DFT results

| crystal | symmetry | case | theory | remark | result |
|---|---|---|---|---|---|
| Cl-decorated Σ3(111)/[11̄0] coherent twin GB in fcc-Ir | - | substituting for Ir, 1.3 solute atoms per nm² | r2SCAN + Landauer transport | this method missed its lab check on pure metals' clean boundaries; may not be converged | specific resistance added to the clean boundary's 0.102 fΩ m²; specific resistance 0.200 fΩ m²; mean electron reflection probability 27.4 %; Landauer conductance per area 1.373 ×10¹⁵ S/m² |
| gas-phase reaction GeMe3(tBu) → GeHMe3 + Me2C=CH2 | - | - | ωB97M(2)//PBE0-D3(BJ) | not checked against measurements | reaction enthalpy at 298 K 98.9 kJ/mol |
| isolated K⁰–Nb⁰ atom pair | - | lowest electronic state found, spin-unrestricted | scalar-relativistic r2SCAN | - | expectation value of S² (0.6 Å apart) 2.01; expectation value of S² (0.7 Å apart) 0.00; expectation value of S² (0.8 Å apart) 2.01; expectation value of S² (0.9 Å apart) 2.01; expectation value of S² (1 Å apart) 2.01; expectation value of S² (1.1 Å apart) 6.00 |
| the gas-phase dissociation GaCl(OEt) → GaCl + OEt | - | - | PBE0-D3(BJ)//ωB97X-D3(BJ) | not checked against measurements; a structure keeps a stray imaginary mode | bond dissociation energy at 0 K 1.38 eV |
| bare Ru(0001) | - | reaction Hf(NMe2)4 → C8H23HfN4* + H* (by C-H scission; Hf(NMe2)4 = tetrakis(dimethylamido)hafnium) at a full inhibitor layer of pyridine (bound by pyridine → pyridine*; 2.5 per nm²), 1.57 nm² cell | r2SCAN+rVV10 | not checked against measurements; an unconfirmed saddle; the inhibitors move aside, over an unknown barrier | transition-state energy (relative to the separated reactants) 0.12 eV; activation barrier (from the adsorbed state) 1.08 eV; shift of the transition-state energy by the inhibitor (inhibited less uninhibited surface, each at its best site) 3.69 eV |
| single H substituting for one O in amorphous Sn–Zn oxide of composition Sn:Zn = 1:2 | - | charge -1, with H bonded to Zn at 1.64 Å, Zn at 1.69 Å, and 2.37 Å from the nearest O | r2SCAN | a learned potential made the glass; this method's wavenumbers just missed their lab check | highest harmonic wavenumber of H 1502 cm-1; Bader charge of H -0.44 e |
| an isolated pair of neutral Sr and Zr atoms | - | lowest electronic state found, relative to the separate atoms | scalar-relativistic MP2 | not checked against measurements | interaction energy (1.1 Å apart) 136.6 eV; interaction energy (1.2 Å apart) 91.64 eV; interaction energy (1.3 Å apart) 61.20 eV; interaction energy (1.4 Å apart) 41.14 eV; interaction energy (1.5 Å apart) 27.68 eV; interaction energy (1.6 Å apart) 18.61 eV |
| MgO | - | P-for-O substitution (PO), charge +2, spin 1/2, about C2 symmetry | PBEsol on HSE06 geometries | this charge is never the stable one | net spin on all the Mg atoms 0.14 electrons; net spin on all the O atoms 0.35 electrons; net spin on all the P atoms 0.52 electrons |
| gas-phase oxygen atom transfer reaction RhCl₃ + N₂O → RhOCl₃ + N₂ | - | - | transition-state theory with Eckart tunneling on PW6B95-D3(BJ)//ωB97X-D3(BJ) | the same calculation in ωB97M-V missed its lab check on rates; a ground state's spin is unsure | log10 of the rate constant in cm³ molecule⁻¹ s⁻¹ (100 °C, high-pressure limit) -27.9; log10 of the rate constant in cm³ molecule⁻¹ s⁻¹ (200 °C, high-pressure limit) -24.7; log10 of the rate constant in cm³ molecule⁻¹ s⁻¹ (300 °C, high-pressure limit) -22.5; log10 of the rate constant in cm³ molecule⁻¹ s⁻¹ (400 °C, high-pressure limit) -21.0 |
| the reaction N2H4* → NH2NH* + H* on Mo(110) precovered with 7.1 F per nm² | - | 1.12 nm² cell | harmonic transition-state theory on RPBE//rev-vdW-DF2 | the layer rearranges into a higher form than its reference, and a lower one may exist | log10 of the forward rate constant in s⁻¹ (200 °C) 4.3; log10 of the forward rate constant in s⁻¹ (300 °C) 5.9; log10 of the forward rate constant in s⁻¹ (400 °C) 7.0; log10 of the backward rate constant in s⁻¹ (300 °C, per site at unit coverages) 0.3 |
| clean TiN(100) surface | - | reaction imidazole → C3H3N2* + H* (by C-H scission, with the H going to the surface's N), 1.16 nm² cell | optB88-vdW//r2SCAN+rVV10 | not checked against measurements; its electronic state is in doubt | reaction energy (from the separated reactants to the adsorbed products) -0.30 eV |
| the 180° domain wall on (11-20) in wurtzite GaP | - | the armchair inversion boundary, at -3% biaxial strain across the polar axis | PBEsol | not checked against measurements | wall energy 338.9 mJ/m²; barrier for the whole wall to move one step 332.5 mJ/m²; change in polarization across the wall 201.2 μC/cm² |
| clean Au(111) | - | ordered monolayer of the carboxylic acid C5H10O2 (R-COOH → RCOO* + ½ H2, R = butyl), 5.49 molecules per nm², 2 per cell | r2SCAN+rVV10 on rev-vdW-DF2 geometries | not checked against measurements; without the herringbone reconstruction | reaction energy per molecule (from the uncoated surface and the gas, negative if favourable) -0.15 eV; work function of the uncoated surface 5.28 eV |
| CoSi₂(111) (bare, Si-Co-Si termination) | - | I atom (bonded to H, and to Co of the surface) of intact adsorbed HI, coverage 0.91 per nm² | RPBE ΔSCF on r2SCAN+rVV10 geometries | its lab check passed, but had no case like this; at best metastable, as a reacted form is lower | core-level I 3d5/2 binding energy (from the Fermi level, calibrated to one measured line) 620.78 eV |
| gaseous GaMe(PH3) | - | name: methyl(phosphine)gallium | binary-encounter-Bethe (BEB) theory on Hartree-Fock orbitals with an ωB97M-V threshold | not checked against measurements | electron-impact ionization rate coefficient (Maxwellian electrons, kT = 2 eV) 9.7e-16 m³/s; electron-impact ionization rate coefficient (Maxwellian electrons, kT = 3 eV) 5.1e-15 m³/s; electron-impact ionization rate coefficient (Maxwellian electrons, kT = 5 eV) 2.4e-14 m³/s; electron-impact ionization rate coefficient (Maxwellian electrons, kT = 10 eV) 1e-13 m³/s |
| gas-phase dissociative electron attachment e⁻ + BCl(OtBu) → B(OtBu) + Cl⁻ | - | - | CCSD(T)//ωB97X-D3(BJ) | not checked against measurements | thermochemical threshold energy at 0 K -0.52 eV |
| TiO₂:B,Ta (rutile, 1 B_Ti + 1 Ta_Ti in 8 f.u.) | - | lowest arrangement found, stress-free, space group P1 | r2SCAN+rVV10 | not checked against measurements | share of O in the valence band edge 0.97; share of Ti in the conduction band edge 0.90; share of O in the conduction band edge 0.06 |
| amorphous InGaZnO₄ quenched at 3 K/ps | - | Ga atom (bonded to 4 O; 2.37 Å from the defect) at interstitial H (charge -1; as a hydroxyl; nearest metals Ga at 2.4 Å, Zn at 2.5 Å, Zn at 2.9 Å, Zn at 2.9 Å and Ga at 3.1 Å) | LAK on r2SCAN geometries | such values missed their lab check; a learned potential made the glass; metals trap two of the electrons, and in HSE06 such forms are almost never as stable as charge +1 | quadrupole coupling C_Q of ⁷¹Ga -17.0 MHz |
| OH- and H-passivated Si(100)-2×1 (one of each per dimer, OH lining one side of the row and H the other) | - | surface O atom (bonded to H and Si, and to Ga of the adsorbate; donating an H bond to O; level with the adsorbate-free surface's top heavy atom) beside intact adsorbed GaEt3, coverage 0.85 per nm² | r2SCAN+rVV10 | - | bond length O-H 0.97 Å; bond length O-Si 1.70 Å; bond length O-Ga (to the adsorbate) 2.16 Å; hydrogen-bond length from H to its acceptor (donated to O) 2.14 Å |
| interstitial O in a stack of amorphous SiO₂ between Mo(110) electrodes with 1.8 more O per nm² | - | 1.2 Å from the electrode's outer plane at interface 1, 8.9×10¹³ per cm² | LAK | one site in one model | number of Bader electrons that the electrode gains from the defect -1.07; Bader charge of the O atom -1.14 e |
| Pca2₁ ZrO₂ with Ce on 12.5% of the cation sites, clustered on neighbouring sites | - | stress-free, Zr28Ce4O64 cell, uniform polarization reversal with oxygen crossing the cation planes, through Pbcm | PBEsol | the same calculation in r2SCAN+rVV10 missed its lab check; real films switch at far lower fields | intrinsic coercive field from the path's steepest slope (forward) 14.0 MV/cm; intrinsic coercive field from the path's steepest slope (backward) 14.0 MV/cm |
| three-step thermal NbSi₂ ALD on Si-terminated NbSi₂(101̄2) (pulse sequence Nb(N(CH₃)₂)5 → Si₂Cl₆ → H₂) | - | doses: 10 Pa for 2 s then 100 Pa for 10 s then 100 Pa for 10 s, with 5 s purges | a mean-field microkinetic model on optB88-vdW//rev-vdW-DF2 (worse than guessing on published processes) | this model missed its lab check; growth from the precursor alone may be false; the model has no sink for the precursor's carbon, so any that stays limits growth; some by-products' volatility is assumed; saturation is unsure, as dense layers rebuild the surface; no growth of NbSi2, with solid Si3N4 favoured; that may be false, as this functional puts deposition too far uphill | net Nb growth per cycle (100 °C) 0.00 atoms/nm²; net Si growth per cycle (100 °C) 0.00 atoms/nm² |
| ZrSiO4 | I41/amd | Bi on Zr's site, with the pure elements as reservoirs | rev-vdW-DF2 with HSE06 band edges | not checked against measurements | formation energy with Fermi level in mid gap 7.85 eV; most stable charge with Fermi level in mid gap -1 e |
| a free-standing (011) film of 8 cation layers cut from antipolar orthorhombic (Pbca) HfO2 | - | indexed on a 10.0 × 5.2 × 5.0 Å cell, with 3 H2O taken up on each face per 72 Å² cell | r2SCAN on r2SCAN+rVV10 geometries | not checked against measurements | energy relative to the bulk monoclinic (P21/c) phase and free H2O at 0 K 196.4 meV per cation; energy of the crystal that it was cut from relative to the bulk monoclinic (P21/c) phase 44.1 meV per cation |
| ordered In₀.₁₂₅Al₀.₈₇₅N | #8 | Ga-for-Al substitution (GaAl), an ordered alloy, on the 2a site with 4 N neighbours at a mean 1.91 Å | HSE06 | - | only stable charge 0.00 e |
| HCHO adsorbed on Ni-terminated δ-Ni2Si(100) (axes b < a < c) | - | - | detailed balance with unit sticking on rev-vdW-DF2 | this method missed its lab check on binding energies | log10 of the desorption rate constant in s⁻¹ (200 °C) 6.2; log10 of the desorption rate constant in s⁻¹ (300 °C) 8.0; log10 of the desorption rate constant in s⁻¹ (400 °C) 9.2 |
| amorphous Ga-Zn oxide (Ga:Zn = 5:1) | - | O atom (neighbours Ga at 1.81 Å (which has 4 O), Ga at 1.82 Å (4 O); 2.23 Å from the defect) at an O vacancy (charge +1; the missing O was bonded to 3 Ga; nearest metals Ga at 1.8 Å, Ga at 1.9 Å, Ga at 2.9 Å, Zn at 3.7 Å and Ga at 3.7 Å) | LAK on r2SCAN geometries | not checked against measurements; a learned potential made the glass; this form is never the stable one in HSE06 | isotropic ¹⁷O hyperfine coupling -128 MHz; principal ¹⁷O hyperfine value (smallest in size) -119 MHz; principal ¹⁷O hyperfine value (middle in size) -121 MHz; principal ¹⁷O hyperfine value (largest in size) -145 MHz |
| clean W(110) | - | reaction Ru(tmm)(CO)3 → C7H5O3Ru* + H* (by C-H scission; Ru(tmm)(CO)3 = tricarbonyl(trimethylenemethane)ruthenium) at a full inhibitor layer of 3-hexyne (bound by hexyne → C6H9* + ½ H2; 3.4 per nm²), 1.48 nm² cell, gas at 10 Pa | transition-state theory on optB88-vdW//r2SCAN+rVV10 | not checked against measurements; assumes that the H is carried off; the top may be a constrained point on the way into the layer; with estimated vibrations | log10 of the net rate per site in s⁻¹, ignoring competing reactions (150 °C) -33.5; log10 of the net rate per site in s⁻¹, ignoring competing reactions (250 °C) -27.7; log10 of the net rate per site in s⁻¹, ignoring competing reactions (350 °C) -23.8 |
| gaseous Si(CH2Ph)(OMe)3 | - | name: (benzyl)trimethoxysilane | binary-encounter-Bethe (BEB) theory on Hartree-Fock orbitals with an ωB97M-V threshold | not checked against measurements | total electron-impact ionization cross section at 10 eV 0.458 Å²; total electron-impact ionization cross section at 12 eV 1.24 Å²; total electron-impact ionization cross section at 15 eV 3.45 Å²; total electron-impact ionization cross section at 20 eV 9.06 Å²; total electron-impact ionization cross section at 30 eV 18.5 Å²; total electron-impact ionization cross section at 50 eV 27.1 Å² |
| single HF molecule on free-standing 1L h-BN with a triangular N-centred four-atom vacancy whose 6 edge atoms are replaced by O | - | - | HSE06-D3(BJ) on r2SCAN+rVV10 geometries | r2SCAN+rVV10 missed its lab check on the few such cases measured; partly strain, at r2SCAN+rVV10's lattice constant | energy relative to the free gas (at the transition state for passing through) 0.192 eV; barrier to pass through the sheet from its physisorption well 0.59 eV |
| Ba₃Ti₂O₇ member of the Ruddlesden-Popper homologous series | - | (001) film at +2% biaxial strain, space group Fmm2 | PBEsol | not checked against measurements | lowest zone-center optical phonon (24-atom cell, no LO-TO splitting) 76 cm-1; highest zone-center optical phonon (24-atom cell, no LO-TO splitting) 737 cm-1 |
| dissociative ionization of gas-phase CF₃COF by electron impact to give CF₂CFO⁺ + F + 2e⁻ | - | parent molecule: trifluoroacetyl fluoride | ωB97M-V//ωB97X-D3(BJ) | - | thermochemical threshold energy at 0 K 14.44 eV |